crystal; symmetry; case; theory; remark; result
TaWCo6 intermetallic; Pmm2; (001) plane strained biaxially by +2%; r²SCAN; -; net magnetization 0.49 Bohr magnetons per atom
Zn3HgCd6S2Te8; P1; -; MACE-MPA-0 (machine-learned potential); -; V/N 32.2 Å³/atom
MgGa2Te4; I422; -; BEEF-vdW; -; DOS near E_F (about ±0.2 eV) 0.111 states/eV per atom
SiO2 (silica); Cc; +1.5% [010]/[001] shear strain; GLLB-SC; doubtful; harmonic mean of the directional hole effective masses 3.320 m0
gold copper arsenide Au2CuAs; P4/mmm; -; r²SCAN; -; V/N 16.7 Å³/atom
indium manganese zinc fluoride In2MnZnF6; Fm-3m; -; GGA-PBEsol; doubtful; harmonic mean of the directional hole effective masses 1.983 m0
iridium cobalt palladium silicide Ir2CoPdSi2; P3m1; -; SOGGA; -; "DOS near E_F (about ±0.4 eV) 0.642 states/eV per atom; near-E_F spin polarization -24.35 %; largest on-site spin moment 1.036 μB"
Cd5 Mg1 Se1 Te5; P3m1; in the MgZn5SeTe5 lattice; r²SCAN; -; "mean nearest-neighbour (NN) spacing 2.630 Å; average Cd-site bond length (4 nearest neighbors) 2.665 Å"
C2 Ge1 Nb1; P3m1; (0001) plane strained biaxially by +2%; r²SCAN; -; "length of lattice vector a 3.369 Å; c 22.02 Å; ρ 5.817 g/cm^3; mean nearest-neighbour (NN) spacing 2.034 Å; shortest bond length from C to its first coordination sphere 2.002 Å; longest C–neighbour distance in the first coordination sphere 2.170 Å"
MnFeNi6 intermetallic; P4/mmm; -; PET-OMat-S (machine-learned potential); -; lowest q = 0 optical phonon frequency ν_opt (minus sign if imaginary) 156.4 1/cm
InSe (indium monoselenide); I4/mmm; (110) plane strained biaxially by -2%; r²SCAN; -; "DOS near E_F (about ±0.2 eV) 0.045 states/eV per atom; E(ε) − E(0) 9.588 meV per atom; mean in-plane normal stress in the tension-positive convention -3.197 GPa"
C6H10F6N2Si; P2/c; under an applied pressure of 2 GPa; HSE06+D3; -; calculated band gap E_g 5.38 eV